First-principles data

r²SCAN on HSE06 geometries run on c-boron nitride, vacancy-Be pair (VN–BeB), charge +1, spin 1/2, about C3v symmetry, nucleus: B with 4 N at 1.55 to 1.60 Å, 2.4 Å from the atom with the most spin, mean of 6 alike (remark: in a test radical the isotropic part was over 25% off the all-electron value) finished: ¹¹B isotropic HFCC = 5.61 MHz, dipolar hyperfine coupling T of ¹¹B (A∥ = a_iso + 2T) = 0.91 MHz